First-principles data

S4 Sn3 Sr1 [R3̄m] | DFT (PBEsol) | lowest Γ-point phonon frequency excluding acoustic modes (imaginary reported as negative): 34.07 cm⁻¹
Ta3 V2 [I4/mmm] | hybrid DFT (HSE06) | lowest Γ-point phonon frequency excluding acoustic modes (imaginary reported as negative): 51.58 cm⁻¹